DFT results

| Crystal | Symmetry | System | Theory | Remark | Lattice thermal conductivity at 300 K with defect scattering from the mass difference only [W m-1 K-1] |
|---|---|---|---|---|---|
| 3C-SiC | F-43m | Te on C's site, charge +1, 1 unpaired electron, no free-carrier scattering, 1e20 defects/cm³ | HSE06 (partly with r²SCAN force constants) + T-matrix and Boltzmann transport | the same calculation in r2SCAN missed its lab check on dopants that give free carriers; leaves out scattering by the defect's spin or reorientation; may not be converged in the phonon mesh | 193 |